molybdenite (molybdenum disulfide) (P6₃/mmc, #194), V(S)–C(S) complex, 2H structure, cell fixed at measured values, net charge 0, local symmetry C_3v by GGA-PBEsol → average C–Mo bond length over 3 bonds to the defect C 1.963 Å